DFT results

Crystal & Space group & System & Functional & Result \\
\hline
CuCo$_3$Nb$_2$ & R$\bar{3}$m & neutral Co vacancy, supercell of 24 atoms & GGA-PBEsol & density of electronic states g(E) within roughly 0.4 eV on either side of the Fermi level 1.355 states/eV per atom; spin polarization ratio near the Fermi energy -1.29 %; total spin moment per cell 0.468 μ_B; highest spin moment of any atom 0.376 μ_B \\
SnNb$_4$C$_2$P & P$\bar{6}$m2 & - & mBEEF & calculated electronic band gap 0.00 eV \\